* cubic zinc-blende GaN with 16.7% of the cations substituted by Zn and 16.7% by Zr, zero pressure, one Ga32Zn8Zr8N48 SQS: r2SCAN+rVV10 mean net Bader charge of Ga 1.64 e, mean net Bader charge of Zr 2.27 e, mean net Bader charge of Zn 1.09 e, mean net Bader charge of N -1.65 e
* amorphous InGaZnO4 of low density (5.53 g/cm³), In atom (bonded to 6 O; 3.50 Å from the defect) at an O vacancy (charge 0; the missing O was bonded to 3 In and 1 Ga; nearest metals In at 1.7 Å, Ga at 1.8 Å, In at 2.4 Å, In at 2.6 Å and Zn at 3.3 Å): r2SCAN meta-GGA (remark: such values missed their lab check, which had only other elements; a learned potential made the glass; the sign means little, as η is near 1) ¹¹⁵In quadrupolar coupling constant C_Q -205 MHz, quadrupole asymmetry parameter η 0.96
* the gas-phase dissociative ionization e⁻ + Si(NMe2)(OMe) → Si(NMe2)⁺ + OCH3 + 2 e⁻: PBE0-D3(BJ)//ωB97X-D3(BJ) (remark: not checked against measurements) thermochemical reaction threshold ΔE(0 K) 10.86 eV
* CH3NCH2* dissociation to CH2NCH2* + H* at the (111) surface of iridium: optB88-vdW//rev-vdW-DF2 (remark: the same calculation in rev-vdW-DF2 missed its lab check) transition-state energy relative to the adsorbed reactant 0.88 eV, energy of the activated complex relative to the reactant in the gas phase -1.02 eV
* gaseous TiH2Cl2, name: dichlorodihydridotitanium: ωB97X-D3(BJ) r(Ti-H) (center to ligand) 1.668 Å, r(Ti-Cl) (center to ligand) 2.164 Å, Cl–Ti–Cl angle 120 degrees, ∠Cl–Ti–H 107 degrees, H–Ti–H angle 106 degrees
* gas-phase dissociative electron attachment e⁻ + BMe(OMe) → B(OMe) + CH3⁻: r2SCAN-D4//ωB97X-D3(BJ) (remark: not checked against measurements) thermochemical reaction threshold ΔE(0 K) 2.68 eV
* Mo-substitutional Zr in freestanding ML 2H-MoTe2: r2SCAN+rVV10 (remark: a lower bound, as the guest's own compounds aren't counted; not checked against measurements) formation energy of the neutral defect (Mo-rich, Zr from hcp Zr) -1.09 eV, formation energy of the neutral defect (Te-rich, Zr from hcp Zr) -1.75 eV
* an extra Ag atom in amorphous SiO2, charge -1, Fermi level at mid-gap, mean over cells' lowest sites: r2SCAN+rVV10 on r2SCAN geometries (remark: not checked against measurements; a learned potential made the glass) heat of solution relative to bulk Ag 4.43 eV, E_sol (ref. free Ag atom) 1.25 eV
* amorphous oxide of In and Zn in the atomic ratio 1:3, Zn atom (bonded to 4 O; 2.38 Å from the defect) at interstitial H (charge -1; as a hydroxyl; nearest metals Zn at 2.2 Å, Zn at 2.4 Å, Zn at 2.4 Å, Zn at 2.4 Å and Zn at 2.4 Å): r2SCAN meta-GGA (remark: such values missed their lab check; a learned potential made the glass; it may ionize in a larger cell; metals trap two of the electrons, and in HSE06 such forms are almost never as stable as charge +1) zinc-67 quadrupolar coupling C_Q -18.8 MHz, quadrupole asymmetry parameter η 0.63
* one N atom replacing one O atom in amorphous In-Ga-Zn oxide (In:Ga:Zn atomic ratio 1:2:1), O site, originally CN = 3 with r(O–Ga) = 1.82, 1.87 Å and r(O–In) = 2.08 Å: HSE06 hybrid DFT (remark: a learned potential made the glass; not checked against measurements, and a related check on crystals missed; a single hole may be bound too weakly; one site in one model) donor level (1+/0) below Ec 1.61 eV, acceptor level (0/1-) below Ec 0.64 eV, donor level (1+/0) above Ev 1.14 eV, acceptor level (0/1-) above Ev 2.11 eV
* the aqueous equilibrium [Cr(H2O)6]³⁺ + C2H8N2 ⇌ [Cr(C2H8N2)(H2O)4]³⁺ + 2 H2O, ligand, in any protonation state: ethylenediamine: ωB97M-V/C-PCM//B3LYP-D4 with no outer waters (remark: the same calculation in ωB97M-V/SMD missed its lab check) log stability constant (log₁₀ K) at 25 °C 22.4
* bare TiN(100), MoO2Cl2 adsorbed on a full inhibitor layer of butanal (bound by butanal → C4H7O* + ½ H2; 5.6 per nm²), 1.78 nm² cell: transition-state theory on rev-vdW-DF2//r2SCAN+rVV10 (remark: not checked against measurements; it binds more strongly between the inhibitors; its electronic state is in doubt; rates may be too high at low temperature; with estimated vibrations) lg(k_des/s⁻¹), molecular desorption, T = 250 °C 12.8
* interstitial Cl in amorphous In-Zn oxide (In:Zn = 5:1), at a site where it rests at charge -1 as a chloride ion, with Cl bonded to In at 2.55 Å, In at 2.89 Å, Fermi level at the conduction band minimum, against ½Cl2: DD-PBE0 (remark: a learned potential made the glass; not checked against measurements; one site in one model) energy of formation for charge state -1 -0.86 eV
* dissociation of TiBr4⁻ into TiBr3⁻ and Br in the gas phase: ωB97M-V//ωB97X-D3(BJ) (remark: not checked against measurements; unsure, as CCSD(T) disagrees) dissociation energy D_0 3.67 eV
* methylated amorphous SiO2 (a model of SiOCH), with 2.8 Si-CH3 and 1.4 OH per nm², reaction O-H* + MoCl5 → O-MoCl4* + HCl at a full inhibitor layer of bis(dimethylamino)dimethylsilane (bound by SiMe2(NMe2)2 + H* → SiC4H12N* + C2H7N; 0.7 per nm²), 1.45 nm² cell, gas at 10 Pa: transition-state theory on rev-vdW-DF2//r2SCAN+rVV10 (remark: not checked against measurements; its electronic state is in doubt; one patch of a glass that a learned potential made; the slab may have a lower form; with estimated vibrations) log kb (base 10, backward reaction, s⁻¹) at 400 °C 4.9, log10 of the reaction probability per impingement at T = 400 °C -16.3
* the aqueous cleavage of the Si-O bond of Si(OH)2-O in the ring Si(OH)2O(Si(OH)2O)2 (a cluster model of strained SiO2) by water, 3 further explicit waters, in pure water, associative path: PBE0-D3(BJ)/SMD//B3LYP-D4 (remark: this method missed its lab check; in ωB97M-V/SMD it lies below a neighboring minimum, so is no barrier from that side) G_rel of the 1st TS (Si–O formation with 2-fold H transfer, 25 °C, separated reactants as reference) 64.6 kJ mol⁻¹